At the AM05 level, CsLiWO4 (lithium cesium tungstate) (F-43m, cubic) (remark: without LO-TO splitting) shows a highest Γ-point phonon frequency of 990 cm-1.
At the revPBE level, Ga3PAs2 (P3m1, trigonal) (P3m1 ordering, 17% unlike pairs) shows a formation energy from the elements of -0.36 eV atom⁻¹.
At the MACE-MPA-0 (machine-learned potential) level, rock-salt yttrium monoantimonide (Fm-3m, cubic) shows a modulus of rigidity (Hill average) of 35.42 GPa, a polycrystalline Young's modulus (Hill) of 88.38 GPa, a c11 of 139.0 GPa, a c12 of 18.10 GPa, a c44 of 24.39 GPa and a νH of 0.248.
At the SCAN level, La3YO6 (Pm, monoclinic) (-1.5% biaxial strain parallel to (001), zero out-of-plane strain) shows an electron band mass of 1.23 m0.